- interface of Na0.5Ag0.5Ta0.75Sb0.25O3 with KTaO3 (substrate: KTaO3(001)): a dielectric-dependent hybrid+SOC (remark: this method failed a lab check: barrier for electrons) conduction-band edge of KTaO3 above that of Na0.5Ag0.5Ta0.75Sb0.25O3 -0.314 eV
- tetragonal CuGaS2 (103) with a tetragonal CuBSe2 (103) overlayer: HSE06 (remark: not checked against measurements) valence-band edge of CuBSe2 above that of CuGaS2 0.51 eV, conduction-band edge of CuBSe2 above that of CuGaS2 0.66 eV
- monoclinic Zn2V2O7 (021) with a cubic SrN2O6 (110) overlayer: r²SCAN+rVV10 with HSE06 band edges valence-band edge of SrN2O6 above that of Zn2V2O7 -1.25 eV, conduction-band edge of SrN2O6 above that of Zn2V2O7 1.08 eV
- ScSb on α-Ga2O3(0001): r2SCAN interfacial energy γ -3.22 J/m^2
- MoB on CdSe(0001): r²SCAN with HSE06 band edges (remark: this method failed its lab check) electron Schottky barrier -0.44 eV, hole Schottky barrier 1.86 eV
- bilayer with SnS2 on top of W0.75Mo0.25Te2: r²SCAN+rVV10 with HSE06 band edges (remark: unreliable, as it has next to no gap; this method failed a lab check: barrier for holes) valence-band edge of W0.75Mo0.25Te2 above that of SnS2 2.456 eV
- interface between Al and α-Ga2O3 (0001): r2SCAN interfacial energy γ -5.50 J/m^2
- interface between LaRu2 and GaAs (100): r2SCAN interfacial energy γ -1.83 J/m^2